First-principles data

Experimentally, PbTiO3 (tetragonal, P4mm) has a density of 7.94 g/cm³ (calculated from crystal structure). r2SCAN+rVV10 predicts that pre-perovskite PbTiO3 in I4/m has a theoretical density of 6.98 g/cm^3, an E_hull (compound itself excluded from the hull) of 21 meV atom⁻¹ and a cohesive energy of the solid of 5.89 eV atom⁻¹.